Calculated properties

bare CoSi2(111), ending in a Si-Co-Si trilayer, Mo atom (bonded to O and 4 Cl, and to Si and Co of the surface) of intact adsorbed MoOCl4, coverage 0.91 per nm²
functional: r²SCAN ΔSCF on r²SCAN+rVV10 geometries
remark: its lab check passed, but had no case like this; partly dissociated, with a bond stretched by over 18%; its calibration, in a metal, may not carry over; at best metastable, as a reacted form is lower; about the mean of a spin-split line; less sure for a transition metal in a compound
Mo 3d5/2 binding energy (referenced to the Fermi level, calibrated to one measured line): 228.46 eV